Mn4SiO4(TeO3)Cl2 (P21/m) was studied in HSE06, where its computed Eg equals 3.75 eV.
Within r2SCAN+U, TlAgNpCl6 (P-31c) is found to have a net spin moment of 0.33 μ_B/atom.